We ran LAK on r²SCAN geometries on an O atom (bonded to 1 In, 2 Ga and 1 Zn; 2.76 Å from the defect) at an O vacancy (charge +2; the missing O was bonded to 2 In and 1 Zn; nearest metals Zn at 2.1 Å, In at 2.2 Å, In at 2.4 Å, Ga at 3.1 Å and Ga at 3.4 Å) in amorphous InGaZnO₄ (remark: such values missed their lab check; a learned potential made the glass) and found that its C_Q(¹⁷O) is 2.05 MHz.